Simulation summary

clean TiN(100), surface N atom (bonded to 5 Ti, and to Hf of the adsorbate; 0.1 Å above the adsorbate-free surface's top heavy atom) beside intact adsorbed HfCl4, surface coverage 0.86 nm⁻²; r2SCAN on r2SCAN+rVV10 geometries; Q_Bader of N (ground state) -1.85 e; Bader atomic charge q(N) in the core-hole final state, hole charge counted -1.53 e
bare RuAl(110), N atom (bonded to 2 C and Zr, and to Ru of the surface; one of 2 alike) of intact adsorbed Zr(NMe2)4, coverage 1.00 per nm²; r2SCAN on r2SCAN+rVV10 geometries; Q_Bader of N (ground state) -1.22 e; Bader atomic charge q(N) in the core-hole final state, hole charge counted -1.19 e; increase in the adsorbate's Bader electron population with the core hole (an overestimate of the charge transfer) 0.61